crystal  space group  system  method  computed band gap [eV]
trigonal Pt2CuAl  P3m1, No. 156  at the lattice parameters of Ag2CuAl  PW91  0.0